Calculated properties

Q: What does DFT (PBEsol) give for Pd<sub>2</sub>ZrYSb<sub>2</sub> (space group P-3m1)?
A: The energy of formation is -0.89 eV per atom.

Task: estimate the DFT (PBEsol) result for AuAsTe<sub>4</sub> (space group C2/m) (uniaxial strain ε = -0.75% along [100]).
Answer: density of states within about 0.2 eV of the Fermi level 0.473 states/eV per atom, energy relative to the unstrained cell 0.168 meV/atom and uniaxial stress, positive in tension -0.288 GPa

Q: What does r²SCAN+rVV10+SOC give for CuHf (space group Cmme)?
A: The density of states within about 0.4 eV of the Fermi level is 0.511 states/eV per atom.

Task: estimate the TASK result for In5P4As (space group I-4).
Answer: mean electron mass 0.10 electron masses

Q: What does SCAN+rVV10 give for InHgPTe (space group R3m) (+1.5% equibiaxial strain in (10-10))?
A: The theoretical band gap is 0.00 eV.

Q: What does DFT (r2SCAN) give for In<sub>6</sub>NP<sub>4</sub>As (space group P3m1) (under an applied pressure of 1 GPa)?
A: The lattice constant a is 4.078 Å, the lattice constant c is 20.07 Å, the density is 5.180 g/cm³, the mean distance to the nearest neighbour is 2.458 Å, the shortest distance from In to its first shell of neighbours is 2.168 Å and the longest distance from In to its first shell of neighbours is 2.627 Å.

Task: estimate the DFT (PBEsol) result for GaAlIn2B2Sb6 (space group P1, no. 1) (remark: without LO-TO splitting).
Answer: top optical phonon 546 cm⁻¹

Q: What does PET-MAD-S 1.6 (machine-learned potential) give for BiLi<sub>3</sub>S<sub>4</sub> (space group I-42m)?
A: The bulk modulus is 30 GPa.

Task: estimate the DFT (r2SCAN) result for SrMgCu2Ga2 (space group P-3m1).
Answer: resistivity from phonons at 300 K (in the basal plane) 8.003 μΩ cm, resistivity from phonons at 300 K (along c) 127.2 μΩ cm, electron-phonon coupling constant λ 0.325 and electrons' mean free path at 300 K 12.45 nm

Q: What does TM give for TaKF<sub>6</sub> (space group R-3)?
A: The theoretical smallest direct gap is 6.473 eV.

Task: estimate the hybrid DFT (HSE06) result for VK<sub>2</sub>I<sub>3</sub>F (space group Immm).
Answer: largest spin moment on one atom 2.434 μB

Task: estimate the DFT (LDA) result for Ru2AuGa4 (space group I4/mmm).
Answer: density of states within about 0.2 eV of the Fermi level 0.523 states/eV per atom

Task: estimate the optB88-vdW result for RbAg2CuS2 (space group I4/mmm).
Answer: theoretical band gap 0.29 eV

Q: What does DFT (r2SCAN) give for Zn<sub>5</sub>MgTe<sub>6</sub> (space group P3m1) (remark: without LO-TO splitting)?
A: The top optical phonon is 289 cm⁻¹.

Task: estimate the DFT (PBEsol) result for NaAsS2 (space group R-3m).
Answer: elastic constant C33 82.28 GPa, elastic constant C44 30.97 GPa, Poisson's ratio (Hill average) 0.238, longitudinal speed of sound in a polycrystal 5.412 km/s, transverse speed of sound in a polycrystal 3.175 km/s and elastic Debye temperature 387.8 K

Q: What does SevenNet-0 (machine-learned potential) give for ZnCu<sub>6</sub>Ge (space group P-6m2) (remark: without LO-TO splitting)?
A: The top optical phonon is 214 cm⁻¹.